- NiGeTeO6 (P42nm), (110) surface: r2SCAN+U surface energy γ 1.3 J m⁻²
- (112) YCu6Ge2 surface (P4/mmm): r2SCAN meta-GGA surface energy γ 1.3 J m⁻²
- (110) ZrCuSiP surface (P4/nmm): r2SCAN meta-GGA surface energy γ 1.7 J m⁻²